DFT results

Sc3Si5(11-21) (P-62m)
functional: r2SCAN meta-GGA
γ_surf: 1.11 J m-2